Simulation summary

Q: What does transition-state theory on rev-vdW-DF2//r2SCAN+rVV10 give for the reaction Ru(EtCp)2 → C14H17Ru* + H* (by C-H scission; Ru(EtCp)2 = bis(ethylcyclopentadienyl)ruthenium) at a full inhibitor layer of CF3C2H4SH (bound by CF3C2H4SH → C3H4SF3* + ½ H2; 5.7 per nm²) on Ru(0001) (clean surface) (surface cell area 1.57 nm², p = 10 Pa) (remark: not checked against measurements; from a constrained structure, not a true saddle; with estimated vibrations)?
A: The Arrhenius activation energy Ea with the adsorbed state as initial state, T = 250 °C is 7.00 eV, the log10 of the surface reaction rate constant relative to the adsorbed state, k in s⁻¹, T = 250 °C is -54.6 and the log10 of the fraction of impinging molecules that react at 250 °C is -69.5.

Task: estimate the transition-state theory on r2SCAN+rVV10 result for the reaction MoCl5 → MoCl4* + Cl* at a full inhibitor layer of ethanol (bound by EtOH → C2H5O* + H*; 5.1 per nm²) on bare C54-TiSi2(001) (1.57 nm² cell, gas at 10 Pa) (remark: not checked against measurements; from a constrained structure, not a true saddle; the inhibitors move aside, over an unknown barrier; the slab has a lower form; the top may be a constrained point on the way into the layer; with estimated vibrations).
Answer: lg(k_rev/s⁻¹), T = 400 °C 3.2

Q: What does transition-state theory on HSE06-D3(BJ)//r2SCAN+rVV10 give for the reaction [C2H6N]* + MoCl5 → Cl* + [C2H6N]MoCl4 at a full inhibitor layer of (dimethylamino)trimethylsilane (bound by SiMe3(NMe2) + F* → C2H6N* + SiC3H9F; 2.5 per nm²) on amorphous HfO2 bearing 6.7 fluorine atoms per square nanometer (surface cell area 1.19 nm², p = 10 Pa) (remark: not checked against measurements; an unconfirmed saddle; one patch of a glass that a learned potential made; the slab has a lower form; with estimated vibrations)?
A: The Arrhenius activation energy Ea with the adsorbed state as initial state, T = 400 °C is 0.42 eV, the log10 of the surface reaction rate constant relative to the adsorbed state, k in s⁻¹, T = 400 °C is 8.0 and the log10 of the fraction of impinging molecules that react at 400 °C is -0.6.

Q: What does optB88-vdW//r2SCAN+rVV10 give for the reaction Mo(CO)2(NO)* + H2 → MoH(CO)2(NO)* + H* (with that H on an atom that held the fragment) on Cu2O(100) with 5.6 bridging OH per nm² (a model of copper's native oxide), carrying the product of O-H* + Mo(MeCp)(CO)2(NO) → O-Mo(CO)2(NO)* + MeCpH (simulation cell cross-section 1.43 nm²) (remark: not checked against measurements)?
A: The Ea from the adsorbed state is 1.09 eV, the ΔE‡ relative to the separated reactants is 1.00 eV and the reaction energy before product desorption, relative to the separated reactants is -0.17 eV.